compound, space group, system, functional, remark, enthalpy of formation [eV per atom]
BaSrNi2Zn2Ge4, C222, -, PET-OMat-S (machine-learned potential), -, -0.38
ordered KAl0.5In0.5Sb, "P2/m, no. 10", "m/n superlattice, m = 2, n = 2", HSE06, -, -0.41
Mg2YGe2, "I4/mmm, no. 139", -, rSCAN, doubtful: it includes the strain energy of another functional's geometry, -0.50
CuAgO3, "C2, no. 5", "m/n superlattice, m = 1, n = 1", MACE-MPA-0+D3(BJ) (machine-learned potential), -, -0.31
FeNi4Pt, "Amm2, no. 38", -, PET-OMat-S (machine-learned potential), -, -0.12
Co2HfSiGe, "I4mm, no. 107", "m/n superlattice, m = 1, n = 1", PBEsol, -, -0.67
YSiGe, I-4m2, 1 + 1 superlattice, RPA@r²SCAN, -, -0.51
ZnCd5SeSTe4, "P3m1, no. 156", "m/n superlattice, m = 2, n = 2", PBEsol, -, -0.43
Fe6ScAlN, "P4mm, no. 99", "m/n superlattice, m = 1, n = 1", PBEsol, -, -0.26
ordered Sc0.5In0.5N, "P-421m, no. 113", "m/n superlattice, m = 2, n = 2", PET-OMat-S (machine-learned potential), -, -0.80
YTaN2, P63/mmc, -, r2SCAN, -, -1.68
Ni3GeTe2, -, ultrathin sheet, HSE06+D3(BJ), doubtful: it includes the strain energy of another functional's geometry, -0.20
TiPdGe, Pnma, -, LAK, doubtful: it includes the strain energy of another functional's geometry, -0.60
Sc6SiGeS4, Pmmn, 2 + 2 superlattice, SevenNet-0 (machine-learned potential), -, -1.56
Ni2SnTe2, -, ultrathin sheet, HSE06+D3(BJ), doubtful: it includes the strain energy of another functional's geometry, -0.23
Cs2Zn2AsP, P-6m2, 1 + 1 superlattice, PBEsol, -, -0.40
NbVC2, "P4/mmm, no. 123", "m/n superlattice, m = 1, n = 1", PBEsol, -, -0.50
ordered TiTa0.5Nb0.5Bi, "P4mm, no. 99", "m/n superlattice, m = 1, n = 1", PBEsol, -, -0.01
Zr4C, "Pm-3m, no. 221", -, r2SCAN, -, -0.32
Sc4Hf2TlIn, "P4/mmm, no. 123", "m/n superlattice, m = 2, n = 2", PET-OMat-S (machine-learned potential), -, -0.19
MoNi3Cu2Pd2, "Pmm2, no. 25", "m/n superlattice, m = 1, n = 1", r2SCAN, -, 0.12
MnNi2Pd2Cu3, P4/mmm, 2 + 2 superlattice, PBEsol, not the ground state, -0.05
LiCuAl2Se4, I-4, -, LDA, doubtful: it includes the strain energy of another functional's geometry, -0.84
W2Rh4CuNi, "P4/mmm, no. 123", "m/n superlattice, m = 1, n = 1", PBEsol, -, -0.18
Li2RuIrNi2Ga2, "P-4m2, no. 115", "m/n superlattice, m = 1, n = 1", PBEsol, -, -0.24
TiTaRuNi3, "R3m, no. 160", -, RPA@r²SCAN, -, -0.24
La4PTeSe2, P2/m, -, PBEsol, -, -1.82
TiPd2, "I4/mmm, no. 139", -, r2SCAN, -, -0.66
TaPt3, "P-6m2, no. 187", -, PBEsol, -, -0.34
Ag2SnAsSe2S2, "P1, no. 1", "m/n superlattice, m = 2, n = 2", MS1, doubtful: it includes the strain energy of another functional's geometry, -0.11
LaPd2SbP, P4/nmm, -, r2SCAN, -, -1.04
SrMgPH, "P-6m2, no. 187", -, r2SCAN, doubtful: the cell's symmetry or starting geometry may have kept it from a lower structure, -0.93